DFT results

Task: estimate the HSE06 result for Rb2CdI2Cl2 [Ama2].
Answer: calculated E_g^dir 4.52 eV, calculated SOC-corrected band gap 4.24 eV and calculated min. direct gap (incl. SOC) 4.24 eV

Q: What does r2SCAN give for monoclinic KAgCrO4 [P21/m]?
A: The per-atom electron population of the occupied O(2p) states is 4.8 and the occupied O 2p band center relative to the valence band maximum is -2.89 eV.

Task: estimate the r2SCAN result for monoclinic LaMg3Co [P21/m].
Answer: C44 12.8 GPa, C55 17.1 GPa, C66 29.8 GPa, C15 8.0 GPa, C25 -0.4 GPa and C35 -7.4 GPa

Q: What does r2SCAN+rVV10 give for monoclinic PdAgSb6 [C2/m]?
A: The DOS at E_F is 0.44 per eV per atom.

Q: What does r2SCAN give for orthorhombic V15Cr [Cmmm]?
A: The nearest-neighbour V–Cr distance is 2.49 Å and the nearest-neighbour V–V distance is 2.53 Å.

Q: What does r2SCAN give for cubic NbPtCuZn [F-43m]?
A: The position of the reflectivity dip is 570 nm and the reflectance at the dip minimum is 52 %.

Q: What does r2SCAN+rVV10 give for the 121Sb Mössbauer spectrum of monoclinic RuZnSb6 [C2/m]?
A: The site-averaged isomer shift δ_IS (rel. to InSb) is -1.10 mm/s.

Task: estimate the r2SCAN result for cubic BaSr7 [Fm-3m] (remark: metallic, and in good metals electrons carry most of the heat).
Answer: bulk/shear modulus ratio 1.75, longitudinal sound velocity v_L 2.76 km/s, speed of sound (transverse waves) 1.57 km/s, v_m 1.74 km/s, Debye temperature T_D 134 K and glass limit of κ_lat 0.22 W m⁻¹ K⁻¹

Task: estimate the r2SCAN result for hexagonal Ti6FeS2 [P-62m].
Answer: free-carrier plasma energy without interband screening 3.01 eV, minimum unscreened ħω_p over polarizations 2.04 eV, energy of the lowest-lying plasmon 11.48 eV, LSPR quality factor −ε′/ε″ (λ = 633 nm) 0.05, solar absorptance of an opaque sample 41 % and daylight transmittance of a 10 nm film 20 %

Task: estimate the r2SCAN result for tetragonal SrCa2Ag2 [P4/mbm].
Answer: mean atomic volume 30.6 A^3/atom

Q: What does r2SCAN give for orthorhombic Ca6AgZn5 [Cmmm] (remark: metallic, and in good metals electrons carry most of the heat)?
A: The bulk/shear modulus ratio is 1.55, the longitudinal sound velocity v_L is 4.28 km/s, the speed of sound (transverse waves) is 2.52 km/s, the v_m is 2.79 km/s, the Debye temperature T_D is 286 K and the glass limit of κ_lat is 0.61 W m⁻¹ K⁻¹.

Q: What does r2SCAN give for orthorhombic V2CrCo3 [Cmmm]?
A: The mean Bader atomic volume of vanadium is 9.9 Å³, the mean Bader atomic volume of chromium is 11.0 Å³ and the mean Bader atomic volume of cobalt is 13.6 Å³.

Q: What does r2SCAN give for hexagonal BaZnAl [P-6m2]?
A: The volume-normalized absorption cross section of a small nanosphere in water (400–700 nm) is 28 μm²/μm³ and the volume-normalized absorption cross section of a small nanosphere in water (700–1350 nm) is 5.7 μm²/μm³.

Q: What does HSE06 give for monoclinic Ca2Ag4F9 [C2/c]?
A: The calculated E_g^dir is 0.33 eV.

Task: estimate the r2SCAN+rVV10 result for tetragonal Cs2TaAt6 [I4/mmm].
Answer: mean Bader atomic volume of cesium 40.3 Å³, mean Bader atomic volume of tantalum 17.0 Å³ and mean Bader atomic volume of astatine 51.7 Å³

Q: What does r2SCAN give for the 189Os Mössbauer spectrum of rhombohedral RbBa2Os3O12 [R-3m]?
A: The Os isomer shift relative to a ¹⁸⁹Ir source is -1.15 mm/s.

Task: estimate the r2SCAN shifted to the HSE06 gap result for trigonal Sr3P6O6N8 [P-3].
Answer: optical absorption edge at 1 μm⁻¹ (direct transitions only) 6.68 eV, calculated absorption threshold measured from the band-gap energy 0.67 eV, optical absorption edge at 10 μm⁻¹ (direct transitions only) 7.22 eV, direct optical absorption coefficient α at λ = 589 nm 0.00 per μm and ideal solar conversion efficiency of a 0.5 micron thick PV cell without phonon-assisted absorption 0.0 %

Task: estimate the r2SCAN result for tetragonal Ca2MgNi3Ge4 [P-4m2].
Answer: PDOS(E_F) of calcium 3d orbitals per eV per atom of Ca 0.32, PDOS(E_F) of nickel 3d orbitals per eV per atom of Ni 0.57, PDOS(E_F) of germanium 4s orbitals per eV per atom of Ge 0.036 and PDOS(E_F) of germanium 4p orbitals per eV per atom of Ge 0.46

Task: estimate the r2SCAN result for tetragonal Ba2MgAg4Sn3 [P-4m2].
Answer: mean atomic volume 26.6 A^3/atom

Q: What does r2SCAN give for tetragonal CaCoRuC2 [I-4m2]?
A: The free-carrier plasma energy without interband screening is 3.88 eV, the minimum unscreened ħω_p over polarizations is 3.30 eV, the energy of the lowest-lying plasmon is 12.57 eV, the solar absorptance of an opaque sample is 56 %, the daylight transmittance of a 10 nm film is 36 % and the hyperbolic window width is 0.00 eV.

Q: What does r2SCAN give for hexagonal Ca2Au6Sn3 [P-62m]?
A: The perceptual lightness L* is 83, the CIELAB a* is -6, the CIE b* is 12 and the CIELAB chroma C* is 13.

Task: estimate the r2SCAN+rVV10 result for tetragonal Ga2SnSb [I-42d].
Answer: per-atom electron population of the occupied Sn(5p) states 2.5, normalized first moment of the occupied Sn 5p projected density of states about E_F -2.30 eV, per-atom electron population of the occupied Sb(5s) states 1.4, normalized first moment of the occupied Sb 5s projected density of states about E_F -9.30 eV, per-atom electron population of the occupied Sb(5p) states 3.3 and normalized first moment of the occupied Sb 5p projected density of states about E_F -2.68 eV

Q: What does r2SCAN+U give for orthorhombic BiMn2O2(PO4) [Pnma]?
A: The effective electron mass in the b direction is 0.53 m_0, the m_e* along c is 1.0 m_0 and the electron effective mass along a is 48 m_0.

Q: What does r2SCAN give for TaCrP [Pnma]?
A: The Bader partial charge averaged over Ta sites is 1.15 e, the Bader partial charge averaged over Cr sites is 0.53 e and the Bader partial charge averaged over P sites is -1.67 e.

Q: What does r2SCAN give for tetragonal ZrPdCuSi2 [I-4m2]?
A: The per-atom electron population of the occupied Si(3p) states is 3.1 and the normalized first moment of the occupied Si 3p projected density of states about E_F is -4.25 eV.

Q: What does r2SCAN give for Y3Mg2Au3Zn [Amm2]?
A: The C44 is 27.7 GPa, the C55 is 40.5 GPa and the C66 is 42.1 GPa.

Q: What does r2SCAN give for A15 Ta3Pt?
A: The mean atomic volume is 17.2 A^3/atom.

Task: estimate the r2SCAN result for HfTaFe2 [P4/mmm].
Answer: nearest-neighbour Ta–Fe distance 2.64 Å and nearest-neighbour Hf–Fe distance 2.74 Å

Task: estimate the r2SCAN result for monoclinic Pd3Au4Zn2 [C2/m].
Answer: main component V_zz of the EFG tensor at Zn -3.43 ×10²¹ V/m², asymmetry parameter of the electric field gradient at Zn 0.16, size of the Zn NMR quadrupolar coupling C_Q 10.1 MHz and highest NQR transition frequency for Zn 3.02 MHz

Task: estimate the r2SCAN result for monoclinic K3PuO4(OH)2·2H2O [P21/c].
Answer: nearest-neighbour O–H distance 0.97 Å, nearest-neighbour Pu–O distance 1.86 Å and nearest-neighbour K–O distance 2.70 Å

Q: What does r2SCAN give for orthorhombic LaMnNi4 [Cmmm]?
A: The product of resistivity and electron mean free path along the least favourable axis is 15.7 ×10⁻¹⁶ Ω m² and the transport spin polarisation is 16 %.

Q: What does r2SCAN give for monoclinic Cs2TeF7 [C2/c]?
A: The electron density-of-states effective mass is 8.3 m_0, the effective conduction band density of states (300 K) is 6e+20 cm⁻³, the energy distance to the next-lowest conduction band with the same spin orientation is 4.20 eV, the m_h* is 18 m_0, the valence band DOS mass is 17 m_0 and the valence band effective density of states N_v at 300 K is 1.7e+21 cm⁻³.